{"compound": "AgCo2Cu", "space_group": "I4/mmm", "system": "gold dopant on a copper site, substitution level 1/9", "method": "BEEF-vdW", "remark": "doubtful: it includes the strain energy of another functional's geometry", "substitution energy [eV]": 0.22}
{"compound": "ordered Mg0.4Cd0.6Te", "space_group": "Imm2", "system": "(100) slab, 9.2 Å thick film", "method": "TPSS", "remark": "doubtful: it includes the strain energy of another functional's geometry", "surface energy [J/m²]": 0.24}
{"compound": "FeLa2Ru3", "space_group": "R-3m", "system": "neutral antisite lanthanum on the iron sublattice, 24-atom host supercell", "method": "r2SCAN", "density of states within about 0.4 eV of the Fermi level [states/eV per atom]": 0.881, "spin polarisation near the Fermi level [%]": -23.30, "net spin moment of the cell [μB]": 13.56, "largest spin moment on one atom [μB]": 2.984}
{"compound": "Y3GeC", "space_group": "Pm-3m", "method": "mBEEF", "volume [Å³ per atom]": 22.2}
{"compound": "MoNbSe8W2", "space_group": "Cm", "system": "neutral antisite niobium on the tungsten sublattice (site 2 of 2), vs. pure elements, 24 atoms/cell", "method": "optB88-vdW", "remark": "doubtful: it includes the strain energy of another functional's geometry", "formation energy [eV]": -0.83}
{"compound": "CuAgZn4Al2Se8", "space_group": "Cm", "method": "HSE06", "mean distance from Ag to its 4 nearest neighbours [Å]": 2.585, "mean distance from Cu to its 4 nearest neighbours [Å]": 2.443}
{"compound": "CoNiPt2", "space_group": "Pmm2", "system": "neutral antisite platinum on the nickel sublattice, vs. pure elements, 32 atoms/cell", "method": "r2SCAN", "formation energy [eV]": 0.02}
{"compound": "AlGa4InP6", "space_group": "Pmm2", "system": "boron dopant on a gallium site (site 2 of 4), substitution level 1/8", "method": "PBEsol", "substitution energy [eV]": 1.11}